Calculations on La3AuIn3Ge2 (space group P-62m) with DFT-r2SCAN yield a number of electrons in occupied 5s states per In atom of 1.2, a normalized first moment of the occupied In 5s projected density of states about E$_F$ of -5.77 eV, a number of electrons in occupied 5p states per In atom of 2.0, a normalized first moment of the occupied In 5p projected density of states about E$_F$ of -3.06 eV, a number of electrons in occupied 4s states per Ge atom of 1.4 and a normalized first moment of the occupied Ge 4s projected density of states about E$_F$ of -8.46 eV.

Calculations on ScNbCoRu (space group F-43m) with DFT-r2SCAN yield a number of electrons in occupied 3d states per Sc atom of 1.9, a normalized first moment of the occupied Sc 3d projected density of states about E$_F$ of -2.43 eV, a number of electrons in occupied 4d states per Nb atom of 4.2, a normalized first moment of the occupied Nb 4d projected density of states about E$_F$ of -2.65 eV, a number of electrons in occupied 3d states per Co atom of 7.8 and a normalized first moment of the occupied Co 3d projected density of states about E$_F$ of -2.30 eV.

Calculations on Sr$_2$SnTe$_4$ (space group Ama2) with r2SCAN+rVV10 yield a number of electrons in occupied 5s states per Sn atom of 1.4, a Sn 5s-band center vs. VBM (occupied states) of -7.63 eV, a number of electrons in occupied 5p states per Sn atom of 2.3, a number of electrons in occupied 5s states per Te atom of 1.8, a Te 5s-band center vs. VBM (occupied states) of -10.24 eV and a number of electrons in occupied 5p states per Te atom of 4.8.

Calculations on NaCa$_2$BiCl$_8$ (space group P2/m) with r2SCAN+rVV10 yield a number of electrons in occupied 6s states per Bi atom of 2.0, a Bi 6s-band center vs. VBM (occupied states) of -8.77 eV, a number of electrons in occupied 6p states per Bi atom of 1.8, a number of electrons in occupied 3p states per Cl atom of 5.7 and a Cl 3p-band center vs. VBM (occupied states) of -1.45 eV.

Calculations on Ca$_5$PdAg$_2$ (space group Pbam) with DFT-r2SCAN yield a number of electrons in occupied 4d states per Pd atom of 9.7, a normalized first moment of the occupied Pd 4d projected density of states about E$_F$ of -3.16 eV, a number of electrons in occupied 4d states per Ag atom of 9.9 and a normalized first moment of the occupied Ag 4d projected density of states about E$_F$ of -5.02 eV.

Calculations on HoPtAs (space group P63/mmc) with DFT-r2SCAN yield a number of electrons in occupied 4p states per As atom of 3.8 and a normalized first moment of the occupied As 4p projected density of states about E$_F$ of -4.01 eV.

Calculations on C$_{24}$H$_{32}$CdN$_4$O$_{14}$S$_2$ (space group P$\bar{1}$) with r2SCAN+rVV10 yield a number of electrons in occupied 2p states per N atom of 3.9, a N 2p-band center vs. VBM (occupied states) of -4.79 eV, a number of electrons in occupied 1s states per H atom of 0.5, a H 1s-band center vs. VBM (occupied states) of -6.24 eV, a number of electrons in occupied 4d states per Cd atom of 10 and a Cd 4d-band center vs. VBM (occupied states) of -6.21 eV.

Calculations on BaAuZnGa2 (space group I-4m2) with DFT-r2SCAN yield a number of electrons in occupied 5p states per Ba atom of 6.0, a normalized first moment of the occupied Ba 5p projected density of states about E$_F$ of -13.39 eV, a number of electrons in occupied 5d states per Au atom of 9.6, a normalized first moment of the occupied Au 5d projected density of states about E$_F$ of -4.77 eV, a number of electrons in occupied 3d states per Zn atom of 10 and a normalized first moment of the occupied Zn 3d projected density of states about E$_F$ of -7.36 eV.

With DFT-r2SCAN, we obtain for Pd$_2$AuSn$_4$ (space group C2/m) a number of electrons in occupied 4d states per Pd atom of 9.3, a normalized first moment of the occupied Pd 4d projected density of states about E$_F$ of -3.54 eV, a number of electrons in occupied 5d states per Au atom of 9.6, a normalized first moment of the occupied Au 5d projected density of states about E$_F$ of -5.32 eV, a number of electrons in occupied 5s states per Sn atom of 1.6 and a normalized first moment of the occupied Sn 5s projected density of states about E$_F$ of -7.22 eV.

Calculations on Ca$_2$Pt$_3$ (space group Cmce) with DFT-r2SCAN yield a number of electrons in occupied 5d states per Pt atom of 9.3 and a normalized first moment of the occupied Pt 5d projected density of states about E$_F$ of -3.14 eV.

With DFT-r2SCAN, we obtain for Fe$_4$Pd$_{15}$Te (space group P4/mmm) a number of electrons in occupied 3d states per Fe atom of 6.3, a normalized first moment of the occupied Fe 3d projected density of states about E$_F$ of -4.15 eV, a number of electrons in occupied 4d states per Pd atom of 9.3, a normalized first moment of the occupied Pd 4d projected density of states about E$_F$ of -2.93 eV, a number of electrons in occupied 5s states per Te atom of 1.8 and a normalized first moment of the occupied Te 5s projected density of states about E$_F$ of -12.37 eV.

With r2SCAN+rVV10, we obtain for C$_{13}$H$_{15}$ClN$_2$O$_4$ (space group P$\bar{1}$) a number of electrons in occupied 2p states per N atom of 3.2, a N 2p-band center vs. VBM (occupied states) of -5.93 eV, a number of electrons in occupied 3p states per Cl atom of 5.1 and a Cl 3p-band center vs. VBM (occupied states) of -3.35 eV.

With r2SCAN+U, we obtain for Cr$_4$OF$_{11}$ (space group P$\bar{1}$) a number of electrons in occupied 3d states per Cr atom of 3.8, a Cr 3d-band center vs. VBM (occupied states) of -2.77 eV, a number of electrons in occupied 2p states per O atom of 4.6, an O 2p-band center vs. VBM (occupied states) of -3.31 eV, a number of electrons in occupied 2p states per F atom of 5.6 and a F 2p-band center vs. VBM (occupied states) of -4.26 eV.

Calculations on acetamide (C$_2$H$_5$NO) (space group R3c) with r2SCAN+rVV10 yield a number of electrons in occupied 2p states per N atom of 4.1 and a N 2p-band center vs. VBM (occupied states) of -4.60 eV.

Calculations on Na2Li2PbO4 (space group C2/m) with DFT-r2SCAN yield a number of electrons in occupied 6s states per Pb atom of 1.0, a Pb 6s-band center vs. VBM (occupied states) of -6.38 eV, a number of electrons in occupied 6p states per Pb atom of 1.0, a Pb 6p-band center vs. VBM (occupied states) of -2.78 eV, a number of electrons in occupied 2p states per O atom of 5.2 and an O 2p-band center vs. VBM (occupied states) of -1.20 eV.

Calculations on MgMnZn$_4$ (space group F$\bar{4}$3m) with DFT-r2SCAN yield a number of electrons in occupied 3d states per Mn atom of 5.7, a normalized first moment of the occupied Mn 3d projected density of states about E$_F$ of -3.42 eV, a number of electrons in occupied 3d states per Zn atom of 10 and a normalized first moment of the occupied Zn 3d projected density of states about E$_F$ of -7.98 eV.